First-principles data

| Compound | Space group | Functional | Remark | Bulk elastic modulus [GPa] |
|---|---|---|---|---|
| rhombohedral CdHg3S2Te2 | R3m | DFT-PBEsol | - | 48 |
| orthorhombic NbTiC | Pmmn | DFT-PBEsol | - | 194 |
| tetragonal Ba4NiZn | P4/mmm | DFT-PBEsol | - | 17 |
| trigonal Mg6IrAg2 | P-3m1 | DFT-PBEsol | - | 63 |
| orthorhombic CaYCu2Ga4 | Amm2 | PET-OMat-S (machine-learned potential) | - | 67 |
| monoclinic In2ICl | C2/m | DFT-r2SCAN | doubtful: it relaxed to a cell whose proportions differ from the given one's by over 8% | 11 |
| tetragonal Zr4AlGe | I422 | PET-OMAD-S (machine-learned potential) | - | 97 |
| orthorhombic TiAlMoNi | Cmm2 | MACE-MPA-0 (machine-learned potential) | doubtful: the cell is unstable against strain in DFT | 158 |
| trigonal Cd4SSeTe2 | P3m1 | DFT-PBEsol | - | 47 |
| monoclinic Ga3AlSb2PN | Pm | DFT-PBEsol | - | 72 |
| Ge2PN3 | P21 | PET-OMAD-S (machine-learned potential) | doubtful: it relaxed to a cell whose proportions differ from the given one's by over 8% | 84 |
| triclinic In6Te3Se2S | P1 | SevenNet-l3i5+D3(BJ) (machine-learned potential) | - | 23 |